{"compound": "Co", "space_group": "P63/mmc", "system": "free-standing 0.79 nm thick (0001) film, 4 atomic layers, with 9.6 O atoms/nm² adsorbed in an ordered layer on the top face", "method": "GGA-PBEsol", "largest local magnetic moment on any atom [μB]": 1.72, "min. on-site moment μ_min (negative if antiparallel to μ_max) [μB]": 0.06, "Σμ_i over all atoms in the 9-atom cell [μB]": 12.48}